First-principles data

1. PbPdSr₄ (#31), (100) surface plane, thickness t = 10.7 Å: r²SCAN (remark: doubtful: it includes the strain energy of another functional's geometry) E_surf 0.47 J m-2
2. InGa2AlSb3As (Cm): GGA-PBE Sb–neighbour distance averaged over the 4 closest atoms 2.723 angstrom, As–neighbour distance averaged over the 4 closest atoms 2.607 angstrom